Task: estimate the DFT (LDA) result for ordered Hf0.75Zr0.25S2 (space group R-3m) (remark: doubtful: it includes the strain energy of another functional's geometry).
Answer: formation energy -1.68 eV atom⁻¹

Task: estimate the DFT-HSE06 result for Al2W2Ti (space group P4/mbm).
Answer: formation energy -0.09 eV atom⁻¹